Benchmark for rock-salt BaO (Fm-3m)

Direct gap. Calculations give 3.23 eV with GW (G0W0@PBE), 1.84 eV with PBEsol, 3.75 eV with GW (G0W0@HSE06), 3.95 eV with evGW0 from PBE, 3.43 eV with mBJ, 2.10 eV with PBE, 2.38 eV with r²SCAN, 3.28 eV with HSE06 with spin-orbit coupling, on the r2SCAN structure, 3.31 eV with HSE06, 3.84 eV with G0W0@r2SCAN, 3.22 eV with GW (G0W0@PBEsol), 1.73 eV with LDA, 3.84 eV with GW (G0W0@r2SCAN) and 3.49 eV with HSE06@PBE. Measurements give 3.98 eV (smallest direct gap, NaCl type, single crystal, 2 K, direct gap at X point).

Transverse speed of sound. Calculations give 2.7 km/s with PBE+D3(BJ), 2.51 km/s with r2SCAN+rVV10, 2.328 km/s with SevenNet-0 (machine-learned potential), 2.474 km/s with PBEsol, 2.562 km/s with PET-OMat-S+D3(BJ) (machine-learned potential), 2.459 km/s with MACE-MPA-0+D3(BJ) (machine-learned potential), 2.499 km/s with HSE06, 2.452 km/s with PBE, 2.5 km/s with r²SCAN, 2.549 km/s with LDA, 2.186 km/s with rigid-ion Morse (force field), 2.5 km/s with rSCAN, 2.502 km/s with PET-OMAD-S (machine-learned potential) and 2.499 km/s with optPBE-vdW. Measurements give 2.476 km/s (rock salt, 296 K, adiabatic, Hill average of single-crystal constants, ultrasonic pulse) and 2.43 km/s (rock salt, 298 K, adiabatic, Hill average of single-crystal constants, ultrasonic pulse).

Formation energy. Calculations give -2.598 eV/atom with revPBE+D3, -2.791 eV/atom with PET-MAD (a learned potential that was trained on r2SCAN), at its own relaxed structure and not DFT's, -2.417 eV/atom with MACE-MPA-0 (a learned potential that was trained on PBE), at its own relaxed structure and not DFT's, -2.748 eV/atom with LAK, -2.556 eV/atom with HSE06, -2.81 eV/atom with the RPA on formation and cohesion (on r2SCAN's orbitals), -2.76 eV/atom with r²SCAN, -2.562 eV/atom with SevenNet-0 (machine-learned potential), -2.518 eV/atom with PBE, -2.592 eV/atom with PBE0, -2.833 eV/atom with LDA, -2.901 eV/atom with vdW-DF2, -2.597 eV/atom with PBEsol and -2.644 eV/atom with HSEsol. Experiment gives -553.5 kJ/mol, or -2.868 eV/atom (formation enthalpy, NaCl type, 298 K) and -558.1 kJ/mol, or -2.892 eV/atom (formation enthalpy, cubic, 293 K).

TO phonon. Calculations give 77.3 cm⁻¹ with PBEsol, 85.9 cm⁻¹ with LDA, 101 cm⁻¹ with vdW-DF-cx, 95.8 cm⁻¹ with HSE06, 62.2 cm⁻¹ with AM05, 113 cm⁻¹ with r2SCAN+rVV10, 100 cm⁻¹ with PBE0, 93.5 cm⁻¹ with BEEF-vdW, 121 cm⁻¹ with PET-MAD, harmonic, on a structure that the potential relaxed and DFT didn't, 71.2 cm⁻¹ with PBE, 99.4 cm⁻¹ with B3LYP, 110 cm⁻¹ with r2SCANh, 110 cm⁻¹ with r2SCAN+D3 and 103 cm⁻¹ with r²SCAN. In the lab it is 132 cm⁻¹ (cubic), 146 cm⁻¹ and 155 cm⁻¹ (rocksalt).

Thermal expansion at 300 K. Calculations give 12.48 10⁻⁶/K with LDA, 17.3 10⁻⁶/K with first-order quasi-harmonic phonons in HSE06 (with r2SCAN's k-mesh correction), 15.2 10⁻⁶/K with r2SCAN, quasi-harmonic to first order, 15.2 10⁻⁶/K with r²SCAN, 19.5 10⁻⁶/K with fully quasi-harmonic phonons in HSE06 (with r2SCAN's k-mesh correction), 17.89 10⁻⁶/K with PET-OMAD-S (machine-learned potential), 18.24 10⁻⁶/K with PBE and 15.14 10⁻⁶/K with PBEsol. Measurements give 17.8 10⁻⁶/K (cubic).

LO phonon. Calculations give 405 cm⁻¹ with LDA, 394 cm⁻¹ with PBEsol, 401 cm⁻¹ with B3LYP, 373 cm⁻¹ with RPBE, 411 cm⁻¹ with r2SCAN+rVV10, 412 cm⁻¹ with r2SCANh, 407 cm⁻¹ with r2SCAN+D4, 404 cm⁻¹ with r²SCAN, 425 cm⁻¹ with HSE06+D3, 409 cm⁻¹ with HSE06, 422 cm⁻¹ with r2SCAN0, 411 cm⁻¹ with PBE0, 376 cm⁻¹ with revPBE and 383 cm⁻¹ with PBE. Experiment gives 13.02 THz, or 434.3 cm⁻¹ (rock salt, 300 K, inelastic neutron scattering).